Q: What does r2SCAN+rVV10 give for the (10-10) surface of Al5Si (P-62m) (16.9 Å film)?
A: The theoretical band gap is 0.0 eV.